Q: What does GGA-PBEsol give for wurtzite cadmium monosulfide [P6$_{3}$mc] (+2% uniaxial strain along [0001], other dimensions held)?
A: The energy relative to the unstrained cell is 2.896 meV/atom and the uniaxial stress, positive in tension is 1.869 GPa.

Q: What does PET-OMAD-S (machine-learned potential) give for LuTi$_{2}$Ga$_{4}$ [I4/mmm] (+3.6% uniaxial strain along [001], other dimensions held)?
A: The energy relative to the unstrained cell is 8.027 meV/atom and the uniaxial stress, positive in tension is 4.253 GPa.

Q: What does mBEEF give for MgCdZn$_{2}$S$_{4}$ [P-42m] (-1% biaxial strain in the (001) plane)?
A: The energy relative to the unstrained cell is 1.800 meV/atom and the mean in-plane stress, positive in tension is -1.588 GPa.

Q: What does GGA-PBEsol give for A15 V$_{3}$Au (+2.4% biaxial strain in the (001) plane, other dimensions held)?
A: The energy relative to the unstrained cell is 23.48 meV/atom and the mean in-plane stress, positive in tension is 10.59 GPa.

Task: estimate the r²SCAN result for AlB$_{7}$N$_{8}$ [P3m1] (-0.5% biaxial strain in the (0001) plane).
Answer: energy relative to the unstrained cell 1.093 meV/atom and mean in-plane stress, positive in tension -4.745 GPa

Q: What does PET-OMat-S+D3(BJ) (machine-learned potential) give for Ga2O3 [Pbcn] (+2% biaxial strain in the (100) plane)?
A: The energy relative to the unstrained cell is 7.137 meV/atom and the mean in-plane stress, positive in tension is 5.748 GPa.

Q: What does GGA-PBEsol give for Hf$_{2}$Ge [I4/mcm] (-2% biaxial strain in the (001) plane) (remark: doubtful)?
A: The energy relative to the unstrained cell is 14.97 meV/atom.

Task: estimate the GGA-PBEsol result for PdP$_{2}$O$_{6}$ [Pmna] (-1.5% uniaxial strain along [100]).
Answer: energy relative to the unstrained cell 1.026 meV/atom and uniaxial stress, positive in tension -1.569 GPa

Q: What does GGA-PBEsol give for YGaCO [R-3m] (-1.5% uniaxial strain along [1-100])?
A: The energy relative to the unstrained cell is 2.587 meV/atom and the uniaxial stress, positive in tension is -4.126 GPa.

Task: estimate the PET-MAD-S 1.6+D3(BJ) (machine-learned potential) result for delafossite copper indium oxide [R-3m] (+1% uniaxial strain along [0001]).
Answer: energy relative to the unstrained cell 1.020 meV/atom and uniaxial stress, positive in tension 2.494 GPa

Q: What does MACE-MPA-0 (machine-learned potential) give for LiScPtSn [F-43m] (+3% biaxial strain in the (001) plane, other dimensions held)?
A: The energy relative to the unstrained cell is 20.75 meV/atom and the mean in-plane stress, positive in tension is 5.919 GPa.

Task: estimate the GGA-PBEsol result for Sr4Ti3O10 [I4/mmm] (-0.5% biaxial strain in the (001) plane).
Answer: energy relative to the unstrained cell 0.656 meV/atom and mean in-plane stress, positive in tension -1.707 GPa

Q: What does SevenNet-0 (machine-learned potential) give for BaMgIn3 [I-4m2] (-1% biaxial strain in the (001) plane)?
A: The energy relative to the unstrained cell is 0.654 meV/atom and the mean in-plane stress, positive in tension is -0.341 GPa.

Task: estimate the r²SCAN result for magnesium carbodiimide (MgCN$_{2}$) [R-3m] (+1% biaxial strain in the (0001) plane).
Answer: energy relative to the unstrained cell 1.224 meV/atom and mean in-plane stress, positive in tension 1.771 GPa

Task: estimate the r2SCAN+rVV10 result for SrPbTeO$_{6}$ [P312] (+4.5% shear strain between [0001] and [11-20]).
Answer: energy relative to the unstrained cell 3.726 meV/atom and shear stress 1.717 GPa

Task: estimate the PET-MAD-S 1.6 (machine-learned potential) result for dimagnesium silicate (Mg$_{2}$SiO$_{4}$) [Fd-3m] (+3% uniaxial strain along [111]).
Answer: energy relative to the unstrained cell 8.557 meV/atom and uniaxial stress, positive in tension 9.696 GPa

Task: estimate the GGA-PBEsol result for GeSi$_{2}$ [Imma] (+1% uniaxial strain along [010], other dimensions held).
Answer: energy relative to the unstrained cell 1.044 meV/atom and uniaxial stress, positive in tension 1.672 GPa

Task: estimate the PET-OMat-S+D3(BJ) (machine-learned potential) result for RbNaZnS$_{2}$ [C2/c] (+3.6% shear strain between [010] and [100]).
Answer: energy relative to the unstrained cell 1.472 meV/atom and shear stress 0.529 GPa

Q: What does r²SCAN give for Al$_{3}$As$_{2}$Sb [Imm2] (+4.5% biaxial strain in the (010) plane, other dimensions held)?
A: The energy relative to the unstrained cell is 47.48 meV/atom and the mean in-plane stress, positive in tension is 6.163 GPa.

Task: estimate the r²SCAN result for Li$_{2}$TaBiO$_{6}$ [R3] (+1.5% biaxial strain in the (0001) plane, other dimensions held).
Answer: energy relative to the unstrained cell 4.195 meV/atom and mean in-plane stress, positive in tension 3.947 GPa

Task: estimate the r²SCAN result for RbGaH4 [F-43m] (+0.5% biaxial strain in the (111) plane).
Answer: energy relative to the unstrained cell 0.052 meV/atom and mean in-plane stress, positive in tension 0.094 GPa

Q: What does r²SCAN give for Ag2Sc2S3Se [C2] (+2% biaxial strain in the (001) plane, other dimensions held)?
A: The energy relative to the unstrained cell is 7.278 meV/atom and the mean in-plane stress, positive in tension is 2.242 GPa.

Q: What does GGA-PBEsol give for SnSi$_{7}$ [I-42m] (-2% biaxial strain in the (001) plane)?
A: The energy relative to the unstrained cell is 8.382 meV/atom and the mean in-plane stress, positive in tension is -3.172 GPa.

Task: estimate the PET-OMat-S (machine-learned potential) result for Ga$_{3}$P$_{2}$Sb [I-4m2] (+1.6% biaxial strain in the (001) plane).
Answer: energy relative to the unstrained cell 3.592 meV/atom and mean in-plane stress, positive in tension 1.477 GPa